Simulation summary

Task: estimate the r2SCAN result for cubic zinc disulfide (space group Pa-3).
Answer: energy above hull (E_hull) 145 meV/atom, energy of cohesion 2.97 eV per atom and volumetric mass density 4.09 g/cc

Task: estimate the r²SCAN+rVV10 result for triclinic AsIn3Se4Zn (space group P1).
Answer: formation energy -0.65 eV per atom

Q: What does HSE06 + spin-orbit coupling give for monoclinic Ag2S5Sr2Zr (space group C2/m)?
A: The conductivity-to-relaxation-time ratio (undoped, most conductive direction, 600 K) is 0.00013 ×10¹⁸ per Ω m s, the conductivity-to-relaxation-time ratio (undoped, most conductive direction, 900 K) is 0.010 ×10¹⁸ per Ω m s, the second-largest principal value of intrinsic σ/τ at 600 K is 3.9e-05 ×10¹⁸ per Ω m s, the second-largest principal value of intrinsic σ/τ at 900 K is 0.0027 ×10¹⁸ per Ω m s, the undoped electrical conductivity normalised by relaxation time τ (third principal axis, 600 K) is 2.3e-05 ×10¹⁸ per Ω m s and the undoped electrical conductivity normalised by relaxation time τ (third principal axis, 900 K) is 0.0017 ×10¹⁸ per Ω m s.

Q: What does r²SCAN+rVV10 and r²SCAN give for cubic IP7Sr2 (space group P213)?
A: The frequency of the strongest IR mode is 131 cm^-1, the IR intensity of the most intense mode is 236 km/mol, the total infrared absorption intensity is 1041 km/mol and the wavenumber of the highest-lying longitudinal polar phonon is 465 cm^-1.

Task: estimate the r²SCAN+U result for monoclinic CsF3Fe (space group C2/c) (remark: without LO-TO splitting).
Answer: highest-frequency Γ mode without LO–TO splitting 473 cm^-1

Q: What does r2SCAN give for Ba2(CN2)F2 (space group P-3m1) (remark: without LO-TO splitting)?
A: The highest-frequency Γ mode without LO–TO splitting is 2084 cm^-1.

Q: What does r²SCAN+U give for rhombohedral Mn3O7Zn (space group R-3) (temp. 300 K)?
A: The frequency at 50% cumulative lattice thermal conductivity for 100 nm grains is 87 cm^-1 and the frequency at 90% cumulative lattice thermal conductivity for 100 nm grains is 257 cm^-1.

Q: What does r²SCAN+rVV10 give for monoclinic MnPtS4 (space group C2/m) (temp. 600 K)?
A: The single-grain lattice thermal conductivity κl (a axis, 100 nm grain) is 3.0 W/(m K), the lattice thermal conductivity along the b axis within a single 100 nm grain is 20 W/(m K) and the lattice contribution to the thermal conductivity along c within one grain of size 100 nm is 11 W/(m K).

Task: estimate the r²SCAN+U result for orthorhombic O3VY (space group Pnma).
Answer: rms displacement of O along the a axis at 298 K 0.071 Å, root-mean-square displacement of oxygen atoms along b at 298 K 0.074 Å and root mean square atomic displacement (O, ∥ c, 298 K) 0.072 Å

Q: What does r2SCAN give for Zr3O3N2 (space group Cmcm)?
A: The nearest-neighbour Zr–O distance is 2.08 Å and the nearest-neighbour Zr–N distance is 2.13 Å.

Task: estimate the r²SCAN+U result for trigonal CrHoO6Te (space group P-31c).
Answer: rate of change of the top mode's frequency with pressure 4.7 cm-1/GPa, mode Grüneisen parameter of the highest-frequency phonon 1.03, min. Grüneisen γ (modes ≥ 50 cm-1) -0.69 and bulk modulus of elasticity 163 GPa

Q: What does r²SCAN+rVV10 give for monoclinic Cu2SeSnTe3Zn (space group Cm) (remark: may be too low, without LO-TO splitting)?
A: The highest lattice vibrational frequency is 219 cm^-1.

Task: estimate the r2SCAN result for hexagonal Cu6GeMoS8 (space group P63mc) (temp. 600 K).
Answer: lattice contribution to the thermal conductivity 2.8 W/(m K), κL (isotopically pure) 2.9 W/(m K), κ_lat (grain size 100 nm) 1.7 W/(m K), lattice thermal diffusivity αL 1.3 mm²/s, isochoric volumetric heat capacity 2.14 MJ/(m³ K) and heat-capacity-weighted anharmonic linewidth (% of frequency) 6.0

Q: What does r2SCAN give for monoclinic ordered YAgSe0.5S1.5 (space group Cm) (remark: signs depend on the cell's orientation)?
A: The d33 (SHG) is -8.48 pm/V, the d13 (SHG) is 5.99 pm/V, the d11 (SHG) is -5.22 pm/V, the d12 (SHG) is -2.52 pm/V, the d32 (SHG) is -2.38 pm/V and the d31 (SHG) is 1.41 pm/V.

Q: What does r²SCAN+U give for tetragonal Co2Na4O5Rb2 (space group P42/mnm)?
A: The average phonon frequency of the Rb atoms is 79 cm^-1, the average phonon frequency of the Na atoms is 192 cm^-1, the average phonon frequency of the Co atoms is 205 cm^-1 and the average phonon frequency of the O atoms is 331 cm^-1.

Q: What does r2SCAN give for hexagonal Cu3Sn (space group P63/mmc) (temp. 300 K) (remark: metallic, and in good metals electrons carry most of the heat; the lattice part leaves out scattering by electrons, so may be too high)?
A: The κel at room temperature from the Wiedemann–Franz relation is 100 W/(m K), the κL,a is 1.5 W/(m K), the lattice thermal conductivity κl in the b direction is 1.5 W/(m K) and the c-axis lattice thermal conductivity is 2.8 W/(m K).
Experimentally, Cu3Sn (phase not stated) has a thermal conductivity of 70.4 W/(m K). Experimentally, Cu3Sn (ε) has a thermal conductivity of 70.4 W/(m K) (298 K).

Task: estimate the r²SCAN+U and HSE06 result for orthorhombic GdO5Ti2 (space group Pbam).
Answer: frequency of the strongest IR mode 445 cm^-1, IR intensity of the most intense mode 1890 km/mol, total infrared absorption intensity 8941 km/mol and wavenumber of the highest-lying longitudinal polar phonon 845 cm^-1

Q: What does r2SCAN give for SmRu2 (space group P63/mmc)?
A: The highest lattice vibrational frequency is 234 cm^-1, the ⟨ωph⟩ is 126 cm^-1, the Debye temperature θD from the average phonon frequency is 241 K, the widest gap in the phonon density of states is 0 cm^-1, the zero-point energy is 23.4 meV/atom and the specific heat cv at 298 K is 0.205 J/(g K).

Task: estimate the r²SCAN + spin-orbit coupling result for half-Heusler CuMgSb (space group F-43m) (remark: The undoped crystal's own electrons and holes change the coefficient by 10 μV/K or more up to 10²¹ per cm³ at 300 K, up to 10²¹ at 600 K and up to 10²¹ at 900 K, and the second set's often at heavier doping and lower temperature too. Those values hang on the overlap, and on giving electrons and holes the same relaxation time. r2SCAN can close a real gap. HSE06 gives these bands no gap).
Answer: intrinsic Seebeck coefficient at room temperature with DOS scattering 0 μV/K, intrinsic Seebeck coefficient at 600 K with DOS scattering 2 μV/K and intrinsic Seebeck coefficient at 900 K with DOS scattering 5 μV/K

Q: What does r2SCAN give for orthorhombic BaMg2O3 (space group Immm) (temp. 300 K)?
A: The single-grain lattice thermal conductivity κl (a axis, 100 nm grain) is 7.3 W/(m K), the lattice thermal conductivity along the b axis within a single 100 nm grain is 7.8 W/(m K) and the lattice contribution to the thermal conductivity along c within one grain of size 100 nm is 4.6 W/(m K).

Task: estimate the r²SCAN+U result for orthorhombic ordered Cd0.5Zn0.5CoF4 (space group Cmmm) (remark: without LO-TO splitting).
Answer: highest-frequency Γ mode without LO–TO splitting 509 cm^-1

Task: estimate the r2SCAN result for tetragonal Ag2BaHg2O4 (space group P4/nbm).
Answer: wavenumber of the highest-lying longitudinal polar phonon 615 cm^-1

Task: estimate the r²SCAN+U result for rhombohedral Mg3MnNi3O8 (space group R-3m) (temp. 300 K).
Answer: κL,a 12 W/(m K), lattice thermal conductivity κl in the b direction 12 W/(m K) and c-axis lattice thermal conductivity 16 W/(m K)

Task: estimate the r²SCAN+rVV10 result for tetragonal GaLa5Se8 (space group I-4) (temp. 300 K).
Answer: Λ_median of heat-carrying phonons 4.0 nm, median speed of heat-carrying phonons 1.7 km s⁻¹ and median heat-carrier lifetime 3.2 ps

Q: What does r2SCAN give for M-fergusonite dysprosium orthotantalate?
A: The nearest-neighbour Ta–O distance is 1.86 Å and the nearest-neighbour Dy–O distance is 2.29 Å.

Task: estimate the HSE06 + spin-orbit coupling result for holes in tetragonal Ba2CaIn2O6 (space group I4/mmm).
Answer: absolute Seebeck coefficient S(T = 600 K) at doping level N = 1e+18 cm⁻³ 618 μV/K, absolute Seebeck coefficient S(T = 600 K) at doping level N = 1e+19 cm⁻³ 421 μV/K, absolute Seebeck coefficient S(T = 600 K) at doping level N = 1e+20 cm⁻³ 228 μV/K and absolute Seebeck coefficient S(T = 600 K) at doping level N = 1e+21 cm⁻³ 71 μV/K

Task: estimate the r2SCAN result for trigonal O6OsRuSr (space group P312) (temp. 600 K).
Answer: frequency at 50% cumulative lattice thermal conductivity for 100 nm grains 67 cm^-1 and frequency at 90% cumulative lattice thermal conductivity for 100 nm grains 210 cm^-1

Task: estimate the r²SCAN + spin-orbit coupling result for Ag5BiF8 (space group I-4m2) (remark: The holes are so heavy that they may hop rather than move in bands, which the calculation assumes).
Answer: Seebeck coefficient S of the undoped material at 900 K -814 μV/K

Task: estimate the r2SCAN result for Ca2B2O5 (space group P212121).
Answer: rate of change of the top mode's frequency with pressure 6.9 cm-1/GPa, mode Grüneisen parameter of the highest-frequency phonon 0.42, min. Grüneisen γ (modes ≥ 50 cm-1) -0.9 and bulk modulus of elasticity 90 GPa

Q: What does r2SCAN give for triclinic MgNb4O10 (space group P1) (temp. 600 K)?
A: The frequency ω at which the normalized cumulative κL reaches 50% is 67 cm^-1 and the frequency ω at which the normalized cumulative κL reaches 90% is 210 cm^-1.

Q: What does r²SCAN + spin-orbit coupling give for hexagonal SnTi2 (space group P63/mmc) (remark: The undoped crystal's own electrons and holes change the coefficient by 10 μV/K or more up to 10²¹ per cm³ at 300 K, up to 10²¹ at 600 K and up to 10²¹ at 900 K, and the second set's often at heavier doping and lower temperature too. Those values hang on the overlap, and on giving electrons and holes the same relaxation time. HSE06 gives these bands no gap)?
A: The intrinsic Seebeck coefficient at room temperature with DOS scattering is -9 μV/K, the intrinsic Seebeck coefficient at 600 K with DOS scattering is -4 μV/K and the intrinsic Seebeck coefficient at 900 K with DOS scattering is 2 μV/K.

Q: What does r2SCAN give for rhombohedral ordered ScSe0.2S0.8 (space group R-3m)?
A: The rms atomic displacement of scandium per Cartesian direction at 298 K is 0.092 Å, the rms atomic displacement of selenium per Cartesian direction at 298 K is 0.077 Å and the rms atomic displacement of sulfur per Cartesian direction at 298 K is 0.076 Å.